[r²SCAN] orthorhombic Au6HfMg5 (Immm, no. 71): volume-normalized absorption cross section of a small nanosphere in water (400–700 nm) = 18 μm²/μm³, volume-normalized absorption cross section of a small nanosphere in water (700–1350 nm) = 2.6 μm²/μm³
[r²SCAN] trigonal Pb2Ag5O6 (P-31m, no. 162): volume-normalized absorption cross section of a small nanosphere in water (400–700 nm) = 9.8 μm²/μm³, volume-normalized absorption cross section of a small nanosphere in water (700–1350 nm) = 2.6 μm²/μm³
[r²SCAN] orthorhombic Zn3PdZr2 (Fmmm, no. 69): volume-normalized absorption cross section of a small nanosphere in water (400–700 nm) = 14 μm²/μm³, volume-normalized absorption cross section of a small nanosphere in water (700–1350 nm) = 4.1 μm²/μm³
[r2SCAN+rVV10] tetragonal GaLaSr2O (P4/mmm, no. 123): volume-normalized absorption cross section of a small nanosphere in water (400–700 nm) = 23 μm²/μm³, volume-normalized absorption cross section of a small nanosphere in water (700–1350 nm) = 5.7 μm²/μm³
[r²SCAN] tetragonal Sn3Zn4Sr (P4/mmm, no. 123): volume-normalized absorption cross section of a small nanosphere in water (400–700 nm) = 10 μm²/μm³, volume-normalized absorption cross section of a small nanosphere in water (700–1350 nm) = 4.7 μm²/μm³
[r²SCAN] cubic SnRhCoHf (F-43m, no. 216): volume-normalized absorption cross section of a small nanosphere in water (400–700 nm) = 9.2 μm²/μm³, volume-normalized absorption cross section of a small nanosphere in water (700–1350 nm) = 2.2 μm²/μm³
[r²SCAN] Mg3Ag4Zn2 (C2/m): volume-normalized absorption cross section of a small nanosphere in water (400–700 nm) = 18 μm²/μm³, volume-normalized absorption cross section of a small nanosphere in water (700–1350 nm) = 1.6 μm²/μm³
[r²SCAN] alpha-ThSi2-type LaGe2: volume-normalized absorption cross section of a small nanosphere in water (400–700 nm) = 17 μm²/μm³, volume-normalized absorption cross section of a small nanosphere in water (700–1350 nm) = 5.1 μm²/μm³
[r²SCAN] MgCuAs2 (Fmmm): volume-normalized absorption cross section of a small nanosphere in water (400–700 nm) = 17 μm²/μm³, volume-normalized absorption cross section of a small nanosphere in water (700–1350 nm) = 8.3 μm²/μm³
[r²SCAN] Ca2AgZn3Sn4 (P-4m2): volume-normalized absorption cross section of a small nanosphere in water (400–700 nm) = 11 μm²/μm³, volume-normalized absorption cross section of a small nanosphere in water (700–1350 nm) = 5.6 μm²/μm³
[r²SCAN] tetragonal Sn4As3P (P4/mmm, no. 123): volume-normalized absorption cross section of a small nanosphere in water (400–700 nm) = 7.0 μm²/μm³, volume-normalized absorption cross section of a small nanosphere in water (700–1350 nm) = 4.7 μm²/μm³
[r²SCAN] ScZr2 (Cmcm): volume-normalized absorption cross section of a small nanosphere in water (400–700 nm) = 13 μm²/μm³, volume-normalized absorption cross section of a small nanosphere in water (700–1350 nm) = 4.3 μm²/μm³